crystal, symmetry, system, method, remark, "S (600 K, doping 1e+18 cm⁻³) [uV/K]", "S (600 K, doping 1e+19 cm⁻³) [uV/K]", "S (600 K, doping 1e+20 cm⁻³) [uV/K]", "S (600 K, doping 1e+21 cm⁻³) [uV/K]"
TeSe3O, #1, hole transport, r2SCAN+SOC, "The undoped crystal's own electrons and holes change the coefficient by 10 μV/K or more up to 10¹⁸ per cm³ at 900 K, and the second set's often at heavier doping and lower temperature too. Those values hang on the gap, and on giving electrons and holes the same relaxation time. r2SCAN usually makes a gap too narrow. HSE06 gives these bands a gap of 1.97 eV", 708, 509, 313, 125
gray As, -, electrons in the conduction band, r2SCAN+SOC, "The undoped crystal's own electrons and holes change the coefficient by 10 μV/K or more up to 10²⁰ per cm³ at 300 K, up to 10²¹ at 600 K and up to 10²¹ at 900 K, and the second set's often at heavier doping and lower temperature too. Those values, of which some even have their sign reversed, hang on the overlap, and on giving electrons and holes the same relaxation time. r2SCAN can close a real gap. HSE06 gives these bands no gap", 18, 18, 17, -42
PbHfS3, #62, electrons in the conduction band, r2SCAN+SOC, -, -665, -467, -273, -98
LaAlGe, I41md, holes, HSE06+SOC, -, 4, 7, 33, 64
TlBSe3, #9, electrons in the conduction band, HSE06+SOC, -, -531, -336, -164, -61
BaCuN, #15, hole transport, r2SCAN+SOC, "The undoped crystal's own electrons and holes change the coefficient by 10 μV/K or more up to 10²⁰ per cm³ at 300 K, up to 10²⁰ at 600 K and up to 10²¹ at 900 K, and the second set's often at heavier doping and lower temperature too. Those values, of which some even have their sign reversed, hang on the gap, and on giving electrons and holes the same relaxation time. r2SCAN can close a real gap. HSE06 gives these bands a gap of 0.55 eV", -62, -56, 22, 92
ZrGeSe3S, Cmc21, electrons, HSE06+SOC, -, -634, -436, -247, -81
Sr4Hf3ZrO12, P-1, electrons, r2SCAN+SOC, -, -623, -427, -243, -102